Calculated properties

Crystal; Symmetry; Case; Method; Remark; Result
F on S's site in free-standing monolayer 2H-MoS2; -; -; hybrid DFT (HSE06); -; "maximum stable charge state 1 e; lowest accessible stable charge state q 0.00 e"
BN; F-43m; carbon interstitial defect (C_i); hybrid DFT (HSE06); "a lower state may be missing; this method missed its lab check"; "most positive stable charge state 2 e; lower end of the stable charge-state range -2 e"
diamond (C); -; nickel interstitial defect (Ni_i); hybrid DFT (HSE06); "a lower state may be missing; a further charge may be stable; this method missed its lab check"; "most positive stable charge state 1 e; lower end of the stable charge-state range 0.00 e"
B-Ta2O5; C2/c; interstitial Mo; hybrid DFT (HSE06); "a lower state may be missing; a further charge may be stable; this method missed its lab check"; "most positive stable charge state 6 e; lower end of the stable charge-state range 0.00 e"
cubic ZnTe; -; arsenic-on-tellurium substitution (As_Te); r2SCAN+rVV10 with HSE06 band edges; this method missed its lab check; "most positive stable charge state 0.00 e; lower end of the stable charge-state range -1 e"
monoclinic Ga2O3; -; sulfur-on-oxygen substitution (S_O), on the 4i site with 3 Ga neighbours at a mean 1.91 Å; DD-RSH-CAM; a further charge may be stable; "most positive stable charge state 6 e; lower end of the stable charge-state range 0.00 e"
wurtzite BeO; -; gallium-on-beryllium substitution (Ga_Be); DD-RSH-CAM; "a further charge may be stable; this method missed its lab check"; "most positive stable charge state 1 e; lower end of the stable charge-state range -5 e"
zinc-blende ZnSe; F-43m; lanthanum-on-zinc substitution (La_Zn); hybrid DFT (HSE06); this method missed its lab check; "most positive stable charge state 1 e; lower end of the stable charge-state range 0.00 e"
anatase (TiO2); -; rhodium-on-titanium substitution (Rh_Ti); hybrid DFT (HSE06); "the carriers may be the host's own; a charge may not be stable; a further charge may be stable"; most positive stable charge state 3 e
Al7BN8; Cm; hydrogen interstitial defect (H_i), an ordered alloy; hybrid DFT (HSE06); a lower state may be missing; "most positive stable charge state 1 e; lower end of the stable charge-state range -1 e"
CuAu-ordered GaAlAs2; P-4m2; interstitial Cu, an ordered alloy; r2SCAN with HSE06 band edges; a lower state may be missing; "most positive stable charge state 1 e; lower end of the stable charge-state range 0.00 e"
B3 AlP; -; fluorine-on-phosphorus substitution (F_P); hybrid DFT (HSE06); a further charge may be stable; "most positive stable charge state 2 e; lower end of the stable charge-state range 0.00 e"
α-GeSe; Pnma; silicon-on-selenium substitution (Si_Se); r2SCAN+rVV10 with HSE06 band edges; a further charge may be stable; "most positive stable charge state 0.00 e; lower end of the stable charge-state range -2 e"
Ge-for-P substitution in suspended monolayer black phosphorus; -; -; hybrid DFT (HSE06); -; "maximum stable charge state 0.00 e; lowest accessible stable charge state q -1 e"
B4C; Cm; nickel interstitial defect (Ni_i); hybrid DFT (HSE06); "a lower state may be missing; a charge may not be stable; this method missed its lab check"; "most positive stable charge state 2 e; lower end of the stable charge-state range -2 e"
Si-I; -; substitutional rhenium atom (Re_Si); r2SCAN with HSE06 band edges; -; "most positive stable charge state 1 e; lower end of the stable charge-state range -1 e"
Ti adatom on a freestanding 1T-phase ZrS2 monolayer; -; -; dielectric-dependent range-separated hybrid r2SCAN; a further charge may be stable; "maximum stable charge state 2 e; lowest accessible stable charge state q -2 e"
rutile SnO2; -; phosphorus-on-tin substitution (P_Sn); r2SCAN with HSE06 band edges; "a further charge may be stable; this method missed its lab check"; "most positive stable charge state 1 e; lower end of the stable charge-state range 0.00 e"
alpha-Al2O3; -; arsenic-on-oxygen substitution (As_O); DD-RSH-CAM; "a further charge may be stable; this method missed its lab check"; "most positive stable charge state 5 e; lower end of the stable charge-state range -1 e"
zinc-blende Ge0.5Si0.5; -; fluorine interstitial defect (F_i); hybrid DFT (HSE06); "a lower state may be missing; this method missed its lab check"; "most positive stable charge state 1 e; lower end of the stable charge-state range -1 e"
ferroelectric LiTaO3; R3c; interstitial Mo; hybrid DFT (HSE06); "a lower state may be missing; a further charge may be stable; the guest may have taken a host atom's site; this method missed its lab check"; most positive stable charge state 6 e
B3 AlAs; -; silicon-on-arsenic substitution (Si_As); DD-RSH-CAM; "a further charge may be stable; this method missed its lab check"; "most positive stable charge state 0.00 e; lower end of the stable charge-state range -1 e"
cubic Y2O3; Ia-3; tantalum interstitial defect (Ta_i); r2SCAN with HSE06 band edges; a lower state may be missing; "most positive stable charge state 5 e; lower end of the stable charge-state range -1 e"
trigonal Te; P3121; substitutional bromine atom (Br_Te); hybrid DFT (HSE06); this method missed its lab check; "most positive stable charge state 1 e; lower end of the stable charge-state range -1 e"